crystal & space group & system & functional & result \\
\hline
Ta(110)–Al-terminated Ti2AlC(0001) (211 MAX type) interface & - & - & r2SCAN+rVV10 & ideal work of separation (W_sep) 4.16 J/m²; effective work of adhesion min(W_sep, 2γ_metal) 4.16 J/m²; contact angle (CA) 63.0 deg; interfacial spacing d 2.27 Å \\
Fe-Co-Ga compound FeCo6Ga3 & P21/m & (100)-oriented surface & r2SCAN meta-GGA & surface formation energy 1.95 J/m² \\
orthorhombic LaYO3(110) covered by antifluorite Be2C(111) & - & - & r2SCAN+rVV10 with HSE06 band edges & valence-band edge of Be2C above that of LaYO3 3.67 eV; conduction-band edge of Be2C above that of LaYO3 -0.773 eV \\
rhenium germanide (Re3Ge7) & Cmcm & - & r2SCAN meta-GGA & net magnetic moment μ 0.00 μB/atom \\